Task: estimate the RPBE//rev-vdW-DF2 result for breakdown of CHCHCHCHCCHCH already adsorbed on rhodium (100) into CHCHCCHCH* and C$_2$H$_2$*.
Answer: reaction barrier measured from the adsorbed reactant 0.96 eV

Task: estimate the r2SCAN meta-GGA result for a Ga atom (bonded to 4 O; to 5 O without the defect; 2.26 Å from the defect) at an O vacancy (charge +2; the missing O was bonded to 1 In and 3 Ga; nearest metals In at 2.0 Å, Ga at 2.3 Å, Ga at 2.3 Å, Ga at 2.6 Å and Ga at 3.4 Å) in In-Ga-Zn oxide (amorphous, 1:2:1 metal atomic ratio) (remark: not checked against measurements; a learned potential made the glass; includes a lasting rearrangement of the glass; without the cell's charged background, about 0.2 eV higher per unit of positive charge; with the core hole its sign may differ).
Answer: initial-state Ga 1s binding energy relative to the average for gallium in the defect-free film 0.21 eV and ΔE$_B$(Ga 1s, initial state) with respect to the same site in the defect-free cell 0.04 eV

Q: What does PBEsol ΔSCF on r2SCAN+rVV10 geometries give for a Sn atom (in C6H18N3Sn; bonded to 3 N, and to O of the surface) of the adsorbed product of the step O-H* + Sn(NMe2)4 → O-Sn(NMe2)3* + HNMe2 on a-SiO$_2$ (4.1 OH/nm²) (coverage 0.69 per nm²) (remark: its lab check passed, but had no case like this; one small patch, and a learned potential made the glass; the surface is metastable, as it has a lower form; its calibration, in a metal, may not carry over; the product may have lower forms)?
A: The Sn 3d5/2 BE (vs. E$_{vac}$ of the adsorbate-free surface, one-point calibration to experiment) is 492.41 eV.

Q: What does r2SCAN+rVV10 give for C5H5N adsorbed on clean Cu(110) (coverage 0.93 per nm², intact)?
A: The slab deformation energy is 0.15 eV, the distortion energy of the adsorbate, E$_{dist}$,ads is 0.29 eV, the interaction energy between the deformed adsorbate and the deformed surface is -1.84 eV and the change in nonlocal dispersion energy on adsorption is -0.56 eV.

Task: estimate the PBEsol on HSE06 geometries result for a $\mathrm{Ta_{Zr}}$-$\mathrm{Al_{Zr}}$ pair in monoclinic ZrO$_2$ in P2$_1$/c (charge +1, spin 1/2, about C1 symmetry, nucleus: Zr with 7 O at 2.04 to 2.31 Å, 2.31 Å from the atom with the most spin) (remark: a lower, rearranged state exists; the isotropic part lacks core polarization).
Answer: Zr-91 spin-dipolar hyperfine constant A$_{dip}$ (A∥ = A$_{iso}$ + 2A_dip) 0.43 MHz

Task: estimate the rev-vdW-DF2 result for the Hf–Cl bond cleavage HfCl* → Hf* + Cl* on the Hf/N-terminated (100) face of HfN (remark: this method puts whole depositions too far uphill).
Answer: Δ$_r$E for separately adsorbed species 0.58 eV

Task: estimate the harmonic transition-state theory on RPBE//rev-vdW-DF2 result for NH$_3$* + Cl* → NH$_2$* + HCl* on Si-terminated Mo$_5$Si$_3$(110).
Answer: base-10 logarithm of the per-site forward rate constant in s⁻¹ at 200 °C and unit coverages -1.5, base-10 logarithm of the per-site forward rate constant in s⁻¹ at 300 °C and unit coverages 1.0, base-10 logarithm of the per-site forward rate constant in s⁻¹ at 400 °C and unit coverages 2.7 and log10 of the reverse rate constant in s⁻¹ at 300 °C, per site at unit coverages 6.7

Q: What does BEEF-vdW on rev-vdW-DF2 geometries give for an ordered monolayer of the sulfonic acid C10H5F17O3S (R-SO3H → RSO3* + ½ H2, R = 1H,1H,2H,2H-perfluorodecyl) on pristine (110) face of RuAl (2.28 molecules per nm², 2 per cell) (remark: not checked against measurements; r2SCAN+rVV10's magnetism here may be an artefact)?
A: The ΔE$_{rxn}$ per molecule (vs uncoated surface + gas, negative if favourable) is -2.06 eV and the φ (uncoated substrate) is 4.92 eV.

Task: estimate the r2SCAN on PBEsol geometries result for randomly placed Ga atoms on Ta sites in Ta in Im-3m (3.0 per 100 lattice sites).
Answer: g(E$_F$), electronic density of states per atom at the Fermi level 1.1 states/(eV atom)

Task: estimate the LAK with a full core hole on r2SCAN geometries result for an O atom (neighbours Ga at 1.83 Å (which has 4 O), Ga at 1.89 Å (5 O), Ga at 1.93 Å (3 O); 3.0 Å from the defect) at an O vacancy (charge 0; the missing O was bonded to 3 Ga; nearest metals Ga at 1.5 Å, Ga at 1.6 Å, Ga at 2.3 Å, Ga at 3.4 Å and Ga at 3.4 Å) in amorphous oxide of Ga and Zn in the atomic ratio 5:1 (remark: such values missed their lab check; a learned potential made the glass).
Answer: O K-edge absorption onset shift relative to the same atom without the defect -0.21 eV and O K-edge XANES centroid shift (same atom, with defect minus without) 0.05 eV

Q: What does LAK on r2SCAN geometries give for an In atom (neighbours O at 2.15, 2.16, 2.18, 2.23 and 2.45 Å; H at 1.82 Å; nearest metal Zn at 3.06 Å; 1.82 Å from the defect) at an O vacancy holding one H (charge -1; as H on metal; the missing O was bonded to 3 In; nearest metals In at 1.7 Å, In at 1.9 Å, In at 2.3 Å, Zn at 3.0 Å and In at 3.8 Å) in amorphous In-Zn oxide (In:Zn = 5:1) (remark: such values missed their lab check, which had only other elements; a learned potential made the glass; it may ionize in a larger cell; metals trap two of the electrons, and in HSE06 such forms are almost never as stable as charge +1)?
A: The ¹¹⁵In nuclear quadrupole coupling constant (C_Q) is 170 MHz and the η$_Q$ is 0.61.

Q: What does r2SCAN+rVV10 give for the ZrSSe/SnSe$_2$ heterobilayer (ZrSSe on top, S-Zr-Se from the bottom) with the top layer slid 5/6 of the long cell diagonal from AbC CaB stacking (sites lettered from the bottom, anions in capitals, strained to a common lattice, AbC AbC is at 1/3) (remark: not checked against measurements)?
A: The ΔE relative to AbC AbC stacking is 48.95 meV per unit cell, the van der Waals gap (distance between facing atomic planes) is 3.453 angstrom and the ΔV (top vacuum − bottom vacuum) is -142.8 mV.

Q: What does HSE06 ΔSCF on r2SCAN geometries give for a $\mathrm{S_{As}}$ center in AlAs (charge +1, atom: As with 4 Al at 2.44 to 2.48 Å, 4.0 Å from the defect) (remark: such values missed their lab check; one k-point can split like atoms by about 0.3 eV)?
A: The As 3d BE shift vs. pristine crystal is 0.37 eV.

Task: estimate the RPBE on rescaled rev-vdW-DF2 geometries result for subsurface S_i in Ru(10$\bar{1}$0) (1.4 S atoms/nm², most stable site 2.15 to 4.3 Å deep) (remark: the same calculation in rev-vdW-DF2 missed its lab check on pure metals; metastable, as a structure with a displaced host atom lies lower).
Answer: S incorporation energy referenced to gaseous H$_2$S minus H$_2$ (negative means exothermic) 3.96 eV and energy referenced to sulfur adsorbed on the surface 6.21 eV

Q: What does HSE06 hybrid DFT give for a $\mathrm{Mg_{In}}$-$\mathrm{Al_{In}}$ pair in bixbyite In$_2$O$_3$ in Ia$\bar{3}$ (charge 0, spin 1/2, on the In site with 6 O at a mean 2.18 Å and the In site with 6 O at a mean 2.19 Å, about C1 symmetry, nucleus: In with 6 O at 2.13 to 2.35 Å, 2.35 Å from the atom with the most spin) (remark: a lower, rearranged state exists; the isotropic part lacks core polarization)?
A: The ¹¹⁵In isotropic hyperfine constant is -37.2 MHz and the ¹¹⁵In dipolar hyperfine coupling T (A∥ = A$_{iso}$ + 2T) is -2.00 MHz.

Task: estimate the LAK on r2SCAN geometries result for a Ga atom (bonded to 4 O; 3.93 Å from the defect) at interstitial H (charge -1; as H on metal; nearest metals Ga at 1.6 Å, In at 2.2 Å, Zn at 2.6 Å, Zn at 2.7 Å and Ga at 3.6 Å) in In-Ga-Zn oxide (amorphous, 1:1:2 metal atomic ratio) (remark: such values missed their lab check; a learned potential made the glass; usually not the lowest form at this charge; includes a lasting rearrangement of the glass; the sign means little, as η is near 1).
Answer: ⁷¹Ga quadrupolar coupling constant C_Q 7.9 MHz

Task: estimate the DFT (PBEsol) result for Ba-substituted Pbca Hf$_{0.5}$Zr$_{0.5}$O$_2$ (antipolar orthorhombic), Ba/(all cations) = 6.25%, compensating O vacancy site fraction = 3.12% (clamped to the polar phase's (001) plane at 0% biaxial strain, in its own lowest orientation, one quasi-random Hf15Zr15Ba2O62 cell) (remark: not checked against measurements).
Answer: energy above the polar Pca2_1 film -21.5 meV per formula unit

Q: What does optB88-vdW//rev-vdW-DF2 give for the elementary step CH$_3$C(CH$_3$)OH* + * → CH$_3$C(CH$_3$)O* + H* on Pt(111) (remark: the same calculation in rev-vdW-DF2 missed its lab check)?
A: The reaction barrier measured from the adsorbed reactant is 0.79 eV.

Q: What does PBE0-D3(BJ)//ωB97X-D3(BJ) give for the gas-phase reaction of copper N,N'-dimethylacetamidinate, Cu(Me-amd), with atomic oxygen to form Cu(CH$_3$NC(CH$_2$)NCH$_3$) and OH (Me-amd: N,N'-dimethylacetamidinate) (remark: the same calculation in ωB97M-V missed its lab check on activation energies; the saddle lies below the separated products)?
A: The activation enthalpy at 298 K relative to the separated reactants on the triplet surface is -143.6 kJ mol⁻¹.

Q: What does RPBE on r2SCAN+rVV10 geometries give for a shorted capacitor of polar (Pca21) Hf0.5Zr0.5O2 (111) between Pt(111) electrodes (6 cation planes thick, ordered alloy, fcc Pt strained to fit the film, abrupt single-domain model, polarization counted from cubic fluorite, with Ta in place of all the outermost cations and 1/2 O added for each outermost cation at its top interface, at the top electrode) (remark: the same calculation in r2SCAN+rVV10 missed its lab check; an electrode reconstructed; includes any change in the interface's bonding)?
A: The ferroelectric modulation of the electron barrier height (polarisation away from minus towards the electrode) is -0.22 eV.

Q: What does r2SCAN ΔSCF give for an Al atom (bonded to 4 O at 1.77 to 1.88 Å; 2.6 Å from the defect's centre; 2.5 Å into the amorphous Al2O3 from the electrode's outer plane) at H on O's site (1.0 Å outside the electrode's outer plane) in a stack of amorphous Al$_2$O$_3$ layer between (110)-oriented molybdenum electrodes with an additional 6.2 oxygen atoms per square nanometre (remark: atoms' shifts narrowly missed their lab check; one small model of the interface; the stack has a lower, rebuilt form; the shift's zero is unsure by a few tenths of an eV; the frozen core made Al's shifts 12% off in test molecules)?
A: The Al 2p core-level shift (CLS) referenced to the average binding energy 3 to 5.5 Å from the metal in amorphous Al$_2$O$_3$ with the defect absent is -0.98 eV.

Q: What does r2SCAN meta-GGA give for a $\mathrm{Sc_{Al}}$-$\mathrm{B_{Al}}$ pair in AlN (charge 0, C1 symmetry, atom: the defect's B, with 4 N as neighbours)?
A: The highest local vibrational mode (LVM) frequency with only this atom allowed to move is 664 cm-1, the second-highest vibrational wavenumber from the single-atom partial Hessian (all other atoms frozen) is 612 cm-1 and the ν̃_E (softest axis, all other atoms fixed) is 570 cm-1.

Task: estimate the r2SCAN ΔSCF on r2SCAN+rVV10 geometries result for a Mo atom (bonded to 6 F, and to O of the surface) of intact adsorbed MoF6 on bare anatase TiO2(101) (coverage 0.86 per nm²) (remark: not checked against measurements; at best metastable, as a reacted form is lower; less sure, as electrons probably drifted into a level that the hole pulls down; less sure for a transition metal in a compound).
Answer: molybdenum 3d5/2 core-electron binding energy shift (ΔCEBE) from Mo bonded to 6 F in gaseous MoF$_6$ -3.26 eV and final-state contribution to the Mo 3d5/2 core-level shift relative to Mo bonded to 6 F in gas-phase MoF$_6$ -2.45 eV

Task: estimate the HSE06 hybrid DFT result for a $\mathrm{Te_{P}}$-$\mathrm{Cd_{Ga}}$ pair in GaP (in its lowest form at each charge) (remark: not checked against measurements).
Answer: minimum principal component of the elastic dipole tensor for q = 0 (positive = expansive) 11.2 eV, median of the three elastic dipole tensor eigenvalues for the defect with charge 0 (positive when the crystal tends to expand) 13.6 eV and highest principal component of the elastic dipole tensor, P$_{max}$ (charge state 0, positive for expansion of the host) 13.6 eV